Simulation summary

According to r²SCAN, an O atom (bonded to 1 In, 2 Ga and 1 Zn; 2.84 Å from the defect) at an O vacancy holding one H (charge +1; as H on metal; the missing O was bonded to 2 In and 1 Ga; nearest metals Ga at 1.9 Å, In at 2.1 Å, In at 2.5 Å, Ga at 3.5 Å and In at 3.5 Å) in amorphous InGaZnO₄ generated with a cooling rate of 270 K/ps (remark: not checked against measurements; a learned potential made the glass; without the cell's charged background, about 0.2 eV higher per unit of positive charge; with the core hole its sign may differ) has an initial-state O 1s binding-energy shift (relative to its element's mean in the defect-free film) of 0.60 eV and an initial-state O 1s binding-energy shift (relative to the same atom without the defect) of 0.02 eV.